| Compound | System | Functional | Remark | Result |
|---|---|---|---|---|
| C solute at the (10-12)[1-210] STGB in hcp Ru | interstitial solute, areal density 5.84 nm⁻² | r²SCAN + Landauer transport | this method missed its lab check on pure metals' clean boundaries; may not be converged | added area-specific resistance vs. the undoped boundary 0.063 fΩ m²; AR 0.607 fΩ m²; mean reflection coefficient for electrons 51.4 %; Landauer G/A 0.8466 ×10¹⁵ S/m² |
| C at the asymmetric 61.9° grain boundary (1 -5 5)/(-7 -1 1) (Σ17) in bcc Mo | lowest-lying configuration found, 2.82 solute atoms nm⁻² | r²SCAN + Landauer transport | this method missed its lab check on pure metals' clean boundaries | added area-specific resistance vs. the undoped boundary 0.157 fΩ m²; AR 1.11 fΩ m²; ⟨R⟩ for electrons impinging from the (1 -5 5) grain 55.9 %; ⟨R⟩ for electrons impinging from the (-7 -1 1) grain 58.3 %; Landauer G/A 0.5153 ×10¹⁵ S/m² |
| fcc Cu Σ13 (320)[001] symmetric tilt GB with Co at the boundary | taking the place of copper atoms, 4.34 solute atoms per square nanometre | LDA + Landauer transport | the same calculation in r2SCAN missed its lab check on pure metals' clean boundaries; the solute hardly binds there; the solute's site lies off the boundary plane; the functionals differ widely on the added resistance; what a magnetic solute adds depends strongly on the functional; may not be converged | added area-specific resistance vs. the undoped boundary 0.29 fΩ m²; AR 0.404 fΩ m²; mean reflection coefficient for electrons 32.0 %; Landauer G/A 0.7932 ×10¹⁵ S/m² |
| Cl-decorated Σ5(001) twist GB in fcc-Rh | taking the place of rhodium atoms, 2.77 solute atoms per square nanometre | LAK + Landauer transport | the same calculation in r2SCAN missed its lab check on pure metals' clean boundaries; may not be converged | added area-specific resistance vs. the undoped boundary 0.141 fΩ m²; AR 0.516 fΩ m²; mean reflection coefficient for electrons 55.3 %; Landauer G/A 1.072 ×10¹⁵ S/m² |
| Sn at the Σ5 (210)[001] symmetric tilt grain boundary of Ir (fcc) | taking the place of iridium atoms, 1.21 solute atoms per square nanometre | r²SCAN + Landauer transport | this method missed its lab check on pure metals' clean boundaries; may not be converged | added area-specific resistance vs. the undoped boundary 0.075 fΩ m²; AR 0.530 fΩ m²; mean reflection coefficient for electrons 52.1 %; Landauer G/A 0.9827 ×10¹⁵ S/m² |